DFT results

According to r2SCAN, HoAl3(BO3)4 (space group R32, rhombohedral) has a refractive indices for light polarised (across c) of 1.778 and a refractive indices for light polarised (along c) of 1.705.
According to r2SCAN, SeS2 (space group C2) has a refractive indices for light polarised (at θ = 62° from z and φ = 0° from x) of 2.002, a refractive indices for light polarised (along b) of 2.110 and a refractive indices for light polarised (at θ = 28° from z and φ = 180° from x) of 3.063.
According to r²SCAN and r²SCAN+rVV10, MgGaAlSe4 (space group I-4, tetragonal) has a refractive indices for light polarised (across c) of 2.309 and a refractive indices for light polarised (along c) of 2.361.
At the r2SCAN level, ZnAlSbTe (space group R3m, rhombohedral) shows a refractive indices for light polarised (across c) of 2.993 and a refractive indices for light polarised (along c) of 3.024.
According to r²SCAN and r²SCAN+rVV10, AgCd2GaTe4 (space group I-42m, tetragonal) has a refractive indices for light polarised (across c) of 2.918 and a refractive indices for light polarised (along c) of 2.913.
At the r²SCAN and r²SCAN+rVV10 level, ordered Mg0.5Zn0.5Se (space group Pmc21, orthorhombic) shows a refractive indices for light polarised (along a) of 2.281, a refractive indices for light polarised (along b) of 2.251 and a refractive indices for light polarised (along c) of 2.283.
According to r²SCAN and r²SCAN+rVV10, AgGaTeS (space group Cc, monoclinic) has a refractive indices for light polarised (at θ = 44° from z and φ = 180° from x) of 2.796, a refractive indices for light polarised (along b) of 2.850 and a refractive indices for light polarised (at θ = 46° from z and φ = 0° from x) of 2.882.
At the r2SCAN level, Mg2ScSbO6 (space group R3, rhombohedral) shows a refractive indices for light polarised (across c) of 1.922 and a refractive indices for light polarised (along c) of 1.909.
At the r2SCAN level, SrZnOSe (space group Cmc21, orthorhombic) shows a refractive indices for light polarised (along a) of 2.268, a refractive indices for light polarised (along b) of 2.083 and a refractive indices for light polarised (along c) of 2.082.
At the r²SCAN and r²SCAN+rVV10 level, ordered W0.25Mo0.75Se2 (space group P-6m2, hexagonal) shows a refractive indices for light polarised (across c) of 3.946 and a refractive indices for light polarised (along c) of 2.579.
At the r2SCAN level, ordered Cd0.5Zn0.5Te (space group Cm, monoclinic) shows a refractive indices for light polarised (along b) of 2.770, a refractive indices for light polarised (at θ = 81° from z and φ = 0° from x) of 2.772 and a refractive indices for light polarised (along c) of 2.788.
At the r²SCAN and r²SCAN+rVV10 level, AuInTe2 (space group I-42m, tetragonal) shows a refractive indices for light polarised (across c) of 2.995 and a refractive indices for light polarised (along c) of 2.799. In the lab, AuInTe2 (amorphous) shows a refractive index of 3.8 (film, at 650 nm).
At the r2SCAN level, Cu2MgSiSe2S2 (space group C2) shows a refractive indices for light polarised (at θ = 38° from z and φ = 180° from x) of 2.530, a refractive indices for light polarised (along b) of 2.532 and a refractive indices for light polarised (at θ = 52° from z and φ = 0° from x) of 2.642.
According to r2SCAN, Ag2CdSiSe3S (space group Cm) has a refractive indices for light polarised (at θ = 70° from z and φ = 180° from x) of 2.573, a refractive indices for light polarised (along b) of 2.630 and a refractive indices for light polarised (at θ = 20° from z and φ = 0° from x) of 2.643.
At the r2SCAN level, K3La(AsO4)2 (space group P21, monoclinic) shows a refractive indices for light polarised (at θ = 87° from z and φ = 180° from x) of 1.666, a refractive indices for light polarised (along b) of 1.714 and a refractive indices for light polarised (at θ = 3° from z and φ = 0° from x) of 1.716.
At the r2SCAN level, KIO2F2 (space group Pca21, orthorhombic) shows a refractive indices for light polarised (along a) of 1.628, a refractive indices for light polarised (along b) of 1.567 and a refractive indices for light polarised (along c) of 1.624. In the lab, it shows a refractive index of 1.597 (at 1064 nm, greatest principal value).
At the r2SCAN level, Sr2YAlS5 (space group Cmc21, orthorhombic) shows a refractive indices for light polarised (along a) of 2.237, a refractive indices for light polarised (along b) of 2.192 and a refractive indices for light polarised (along c) of 2.172.
According to r²SCAN and r²SCAN+rVV10, ordered Sr0.5Ca0.5P (space group P-62m, hexagonal) has a refractive indices for light polarised (across c) of 2.439 and a refractive indices for light polarised (along c) of 2.956.
At the r²SCAN and r²SCAN+rVV10 level, YGaS3 (space group Ama2, orthorhombic) shows a refractive indices for light polarised (along a) of 2.338, a refractive indices for light polarised (along b) of 2.038 and a refractive indices for light polarised (along c) of 2.332.
At the r2SCAN level, Mg2(PO4)Cl (space group Pna21, orthorhombic) shows a refractive indices for light polarised (along a) of 1.618, a refractive indices for light polarised (along b) of 1.632 and a refractive indices for light polarised (along c) of 1.622.
According to r2SCAN, ordered ZnTe0.2Se0.8 (space group I-4m2, tetragonal) has a refractive indices for light polarised (across c) of 2.600 and a refractive indices for light polarised (along c) of 2.593.
According to r2SCAN, V2MoO8 (space group Cm, monoclinic) has a refractive indices for light polarised (at θ = 4° from z and φ = 0° from x) of 1.983, a refractive indices for light polarised (along b) of 2.543 and a refractive indices for light polarised (at θ = 86° from z and φ = 180° from x) of 2.608.
According to r2SCAN, NaSbP2S6 (space group P21, monoclinic) has a refractive indices for light polarised (at θ = 50° from z and φ = 180° from x) of 2.269, a refractive indices for light polarised (along b) of 2.341 and a refractive indices for light polarised (at θ = 40° from z and φ = 0° from x) of 2.391.
At the r2SCAN level, benitoite-type TlGe3TaO9 shows a refractive indices for light polarised (across c) of 1.831 and a refractive indices for light polarised (along c) of 1.852.